formula; case; functional; remark; initial-state O 1s core-level binding energy shift relative to the O average in the defect-free film [eV]; O 1s binding energy shift in the initial-state approximation, relative to the same atom without the defect [eV]
amorphous InGaZnO4 of low density (5.53 g/cm³); "O atom (bonded to 1 In, 1 Ga and 2 Zn; 2.46 Å from the defect) at interstitial H (charge -1; as H on metal; nearest metals Zn at 1.7 Å, In at 1.9 Å, Zn at 2.9 Å, In at 2.9 Å and In at 3.4 Å)"; r²SCAN; "not checked against measurements; a learned potential made the glass; usually not the lowest form at this charge; without the cell's charged background, about 0.2 eV higher per unit of positive charge; with the core hole its sign may differ"; 0.29; -0.29